We ran HSE06 on the Va_C–S_C center in 4H-SiC (4H polytype, charge +1, spin 1/2, on the hexagonal site of C and the quasi-cubic site of C, about Cs symmetry, nucleus: C with 4 Si at 1.87 to 1.90 Å, 1.88 Å from the atom with the most spin, mean of 2 alike) and found that its smallest-magnitude principal value of the ¹³C hyperfine tensor is 17.0 MHz, its principal ¹³C hyperfine coupling constant of intermediate magnitude is 17.3 MHz, its ¹³C hyperfine tensor eigenvalue with the largest absolute value is 39.2 MHz and its part of the ¹³C hyperfine constant a_iso due to core-electron spin polarization is -7.74 MHz.
We ran HSE06 on Ga on C's site in C (space group Fd-3m) (charge 0, spin 1/2, about C3v symmetry, nucleus: C with 4 C at 1.52 to 1.55 Å, 5.29 Å from the atom with the most spin, mean of 3 alike) and found that its smallest-magnitude principal value of the ¹³C hyperfine tensor is 1.73 MHz, its principal ¹³C hyperfine coupling constant of intermediate magnitude is 1.81 MHz, its ¹³C hyperfine tensor eigenvalue with the largest absolute value is 5.47 MHz and its part of the ¹³C hyperfine constant a_iso due to core-electron spin polarization is -1.12 MHz.